DFT results

## GaZn7Co24N6 in R-3m, H at an interstitial site
r2SCAN results
E_b of one added H atom: 0.15 eV
effective volume of one added hydrogen atom: 0.3 Å³
change in total magnetic moment of the cell on adding one H atom: -3.3 μB
total moment difference M_tot(host) − M_tot(host + one H atom): 3.30 μB

## CoLu3 in Pnma, H at an interstitial site
r2SCAN results
E_b of one added H atom: 0.92 eV
effective volume of one added hydrogen atom: 0.6 Å³
change in total magnetic moment of the cell on adding one H atom: 0.02 μB

## hexagonal VB2, H at an interstitial site
r2SCAN results
E_b of one added H atom: -2.16 eV
effective volume of one added hydrogen atom: 2.5 Å³
change in total magnetic moment of the cell on adding one H atom: 0.00 μB

## KBaCdPTe in Cmc21, interstitial H
r2SCAN+rVV10 results
E_b of one added H atom: -0.65 eV
effective volume of one added hydrogen atom: 6.9 Å³
change in total magnetic moment of the cell on adding one H atom: 1 μB

## antifluorite Mg2Ge in Fm-3m, H at an interstitial site
r2SCAN results
remark: may include the filling of a band
E_b of one added H atom: -1.38 eV

## Ni2ThY2 in Pnnm, H at an interstitial site
r2SCAN results
E_b of one added H atom: 1.04 eV
effective volume of one added hydrogen atom: 2.6 Å³
change in total magnetic moment of the cell on adding one H atom: -1.44 μB

## AlMgGdO4 in Pnma, H at an interstitial site
r2SCAN results
remark: may include the filling of a band
E_b of one added H atom: -2.44 eV

## V10Sc10C19 in R-3m, H at an interstitial site
r2SCAN results
E_b of one added H atom: 1.09 eV
effective volume of one added hydrogen atom: -0.6 Å³
change in total magnetic moment of the cell on adding one H atom: 0.00 μB

## Hf3Sc5N8 in R-3m, H at an interstitial site
r2SCAN results
E_b of one added H atom: -1.55 eV
effective volume of one added hydrogen atom: 3.8 Å³
change in total magnetic moment of the cell on adding one H atom: 0.00 μB

## ThCr2Si2-type Ni2BaAs2, H at an interstitial site
r2SCAN results
E_b of one added H atom: -0.48 eV
effective volume of one added hydrogen atom: 6.6 Å³
change in total magnetic moment of the cell on adding one H atom: 0.00 μB

## SnGa2BeP4 in I-4, H at an interstitial site
r2SCAN+rVV10 results
E_b of one added H atom: -1.71 eV
effective volume of one added hydrogen atom: 5.5 Å³
change in total magnetic moment of the cell on adding one H atom: 1 μB

## Hf7N8 in P-1, H at an interstitial site
r2SCAN results
E_b of one added H atom: -0.78 eV
effective volume of one added hydrogen atom: 1.5 Å³
change in total magnetic moment of the cell on adding one H atom: 0.00 μB

## Nb6SbTe in Pm-3, H at an interstitial site
r2SCAN results
remark: in a cell of 8 atoms
E_b of one added H atom: -0.02 eV
effective volume of one added hydrogen atom: 3.1 Å³

## CoPd2 in Immm, interstitial H
r2SCAN results
remark: in a cell of 15 atoms
E_b of one added H atom: -0.16 eV
effective volume of one added hydrogen atom: 2.8 Å³

## Hf26N35 in C2/m, H at an interstitial site
r2SCAN results
E_b of one added H atom: 2.56 eV
effective volume of one added hydrogen atom: -0.1 Å³
change in total magnetic moment of the cell on adding one H atom: 0.48 μB

## Ti3NbC4 in Cmmm, interstitial H
r2SCAN results
remark: in a cell of 16 atoms
E_b of one added H atom: -1.22 eV
effective volume of one added hydrogen atom: 2.6 Å³

## La4Ti26N39 in P-1, interstitial H
r2SCAN results
E_b of one added H atom: 1.94 eV
effective volume of one added hydrogen atom: -0.5 Å³
change in total magnetic moment of the cell on adding one H atom: 0.00 μB

## Hf3Zr5N2 in Ibam, interstitial H
r2SCAN results
E_b of one added H atom: 0.86 eV
effective volume of one added hydrogen atom: 1.1 Å³
change in total magnetic moment of the cell on adding one H atom: 0.00 μB

## Hf2SiAs3 in P-4m2, H at an interstitial site
r2SCAN+rVV10 results
E_b of one added H atom: -0.58 eV
effective volume of one added hydrogen atom: 4.5 Å³
change in total magnetic moment of the cell on adding one H atom: 0.00 μB

## half-Heusler SnNiTi, H at an interstitial site
r2SCAN results
remark: may include the filling of a band
E_b of one added H atom: -0.76 eV

## Fe8TaHf3 in P3m1, H at an interstitial site
r2SCAN results
remark: in a cell of 12 atoms
E_b of one added H atom: -0.02 eV
effective volume of one added hydrogen atom: 3.2 Å³

## Al2Si2O7 in P21/c, H at an interstitial site
r2SCAN results
E_b of one added H atom: -3.05 eV
effective volume of one added hydrogen atom: 1.9 Å³
change in total magnetic moment of the cell on adding one H atom: 1 μB

## Al2GaAs3 in Cc, H at an interstitial site
r2SCAN+rVV10 results
E_b of one added H atom: -1.90 eV
effective volume of one added hydrogen atom: -0.4 Å³
change in total magnetic moment of the cell on adding one H atom: 0.00 μB

## Mo3Ir3Si in P63/m, interstitial H
r2SCAN+rVV10 results
E_b of one added H atom: -0.72 eV
effective volume of one added hydrogen atom: 2.5 Å³
change in total magnetic moment of the cell on adding one H atom: 0.00 μB

## W3Mo3Re2Si16 in Pmmm, interstitial H
r2SCAN results
E_b of one added H atom: -1.91 eV
effective volume of one added hydrogen atom: 3.8 Å³
change in total magnetic moment of the cell on adding one H atom: 0.00 μB

## Zn2Ni3Sc6 in I4/mmm, H at an interstitial site
r2SCAN results
E_b of one added H atom: 1.09 eV
effective volume of one added hydrogen atom: 1.3 Å³
change in total magnetic moment of the cell on adding one H atom: -0.80 μB

## gamma-Mg2SiO4, H at an interstitial site
r2SCAN results
E_b of one added H atom: -3.56 eV
effective volume of one added hydrogen atom: 3.1 Å³
change in total magnetic moment of the cell on adding one H atom: 1 μB

## Cr6ScTe8 in P-3m1, H at an interstitial site
r2SCAN+rVV10 results
E_b of one added H atom: -1.04 eV
effective volume of one added hydrogen atom: -0.5 Å³
change in total magnetic moment of the cell on adding one H atom: -1 μB

## HgCuPd6RhRuSc10 in P4mm, H at an interstitial site
r2SCAN results
E_b of one added H atom: 0.40 eV
effective volume of one added hydrogen atom: 1.3 Å³
change in total magnetic moment of the cell on adding one H atom: 0.00 μB

## Pb15TlTe16 in Im-3m, H at an interstitial site
r2SCAN results
E_b of one added H atom: -0.48 eV
effective volume of one added hydrogen atom: 21.5 Å³
change in total magnetic moment of the cell on adding one H atom: 0.00 μB

## AlPtSi in F-43m, H at an interstitial site
PBEsol results
E_b of one added H atom: -0.79 eV
effective volume of one added hydrogen atom: 3.2 Å³
change in total magnetic moment of the cell on adding one H atom: 0.00 μB

## Al13Ti5Zr2 in P4/mmm, H at an interstitial site
r2SCAN results
E_b of one added H atom: 1.02 eV
effective volume of one added hydrogen atom: 0.1 Å³
change in total magnetic moment of the cell on adding one H atom: 0.12 μB